crystal & case & method & remark & result \\
\hline
S substituting for Co at the coincidence interface of Si-terminated CoSi2(111) with β-Si3N4(0001) & substituting on the most compressed Co site, one solute atom per 0.49 nm², matched at 4:1 surface cells, rotated by 0°, Si3N4 strained by -1.2% and -1.2% & r2SCAN & not checked against measurements; an idealized interface, with no sites tried inside the Si3N4 & segregation energy from a substitutional site in bulk CoSi2 (negative if bound) 0.01 eV \\
Mn replacing Si at the Σ11 (113)[1-10] STGB in fluorite-structure CoSi2 & substituting for Si 1.6 Å from the boundary plane, one solute atom per 0.94 nm² & r2SCAN & not checked against measurements & segregation energy from a substitutional site in bulk CoSi2 (negative if bound) -0.52 eV \\
substitutional C on the Si site at the Si-terminated CoSi2(111)/N-terminated WC-type TaN(0001) coincidence interface & one solute atom per 0.86 nm², matched at 7:12 surface cells, rotated by 10.9°, TaN strained by -2.2% and -2.2% & RPBE & not checked against measurements; an idealized interface, with no sites tried inside the TaN; a lower structure may exist; the clean interface may be only metastable & segregation energy from a substitutional site in bulk CoSi2 (negative if bound) (most stable site) -1.00 eV \\
S substituting for Si at the coincidence interface of Si-terminated CoSi2(111) with N-terminated wurtzite AlN(000-1) & substituting for Si 1.3 Å from the interface plane, one solute atom per 1.10 nm², matched at 9:13 surface cells, rotated by 13.9°, AlN strained by 0.7% and 0.7% & r2SCAN & not checked against measurements; an idealized interface, with no sites tried inside the AlN & segregation energy from a substitutional site in bulk CoSi2 (negative if bound) -0.24 eV \\
Cl_Si substitutional defect at the coincidence interface formed by the Si-terminated (111) surfaces of CoSi2 and zinc-blende SiC & substituting on the most compressed Si site, one solute atom per 1.10 nm², matched at 9:13 surface cells, rotated by 13.9°, SiC strained by 1.5% and 1.5% & r2SCAN & not checked against measurements; an idealized interface, with no sites tried inside the SiC & segregation energy from a substitutional site in bulk CoSi2 (negative if bound) 0.38 eV \\
S substituting for Co at the coincidence interface of Si-terminated CoSi2(111) with Ti(0001) & substituting on the most open Co site, one solute atom per 0.86 nm², matched at 7:12 surface cells, rotated by 10.9°, Ti strained by -2.2% and -2.2% & r2SCAN & not checked against measurements; an idealized interface, with no sites tried inside the Ti; the partner has distorted; a lower, rearranged form isn't counted; the host has moments that may be an artifact; the interface was relaxed in a higher electronic state & segregation energy from a substitutional site in bulk CoSi2 (negative if bound) 0.06 eV \\
Cl substituting for Co at the coincidence interface of Si-terminated CoSi2(111) with two sheets of graphene & one solute atom per 1.10 nm², matched at 3:7 surface cells, rotated by 10.9°, graphene strained by 0.1% and 0.1% & RPBE+D4 & not checked against measurements; an idealized interface, with no sites tried inside the graphene; the solute relaxes over 1 Å off that site & segregation energy from a substitutional site in bulk CoSi2 (negative if bound) (most stable site) -3.55 eV \\
Al substituting for Si at the coincidence interface of Si-terminated CoSi2(111) with Ru(0001) & substituting for Si 1.0 Å from the interface plane, one solute atom per 0.86 nm², matched at 7:13 surface cells, rotated by 5.2°, Ru strained by 2% and 2% & r2SCAN & not checked against measurements; an idealized interface, with no sites tried inside the Ru & segregation energy from a substitutional site in bulk CoSi2 (negative if bound) 0.27 eV \\